crystal; symmetry; method; result
H4B2O4; P21/c; r2SCAN+rVV10; "electron effective mass m_e* at 3° from a 1.1 m_0; electron effective mass along [010] 1.5 m_0; m_e* at 3° from the ab-plane normal 2.5 m_0"
Cd(BH4)2; P42nm; DFT-r2SCAN; "ab-plane effective electron mass 0.39 m_0; m_e* along c 0.55 m_0"
Ca2MnVO6; P2_1/m; r2SCAN+U; "electron effective mass along [010] 1.0 m_0; conduction-band effective mass along the [101] axis 1.5 m_0"
LuYO3; Pnma; DFT-r2SCAN; "electron effective mass along [010] 0.44 m_0; m_e* along c 0.49 m_0; electron m* (∥ a) 0.64 m_0"
La2GeMoO8; I-4; DFT-r2SCAN; ab-plane effective electron mass 2.6 m_0
Rb3K3FeBr8; C2/m; r2SCAN+U+rVV10; m_e* (2° from [001]) 22 m_0
Cu2FeSbO6; P1; r2SCAN+U; "electron effective mass along an axis tilted 7 degrees from [111] 7.2 m_0; electron effective mass along an axis tilted 22 degrees from [01−1] 22 m_0; electron effective mass along an axis tilted 28 degrees from [10−1] 28 m_0"
Pb2MgTeO6; R-3; DFT-r2SCAN; "ab-plane effective electron mass 0.69 m_0; m_e* along c 0.55 m_0"
Sr2FeSbO6; C2/m; r2SCAN+U; "effective electron mass at 7° to the a* axis 1.9 m_0; electron effective mass along [010] 2.7 m_0; m_e* (7° from [001]) 2.8 m_0"
Cs2BaSnO4; I-4; r2SCAN+rVV10; "ab-plane effective electron mass 0.43 m_0; m_e* along c 0.42 m_0"
Cs2SiCl5F; I4mm; r2SCAN+rVV10; "ab-plane effective electron mass 0.62 m_0; m_e* along c 0.78 m_0"
CrAmOS2; C2/m; DFT-r2SCAN; "electron effective mass along [010] 4.7 m_0; electron effective mass along an axis tilted 7 degrees from [101] 8.2 m_0; electron effective mass along an axis tilted 27 degrees from [10−1] 24 m_0"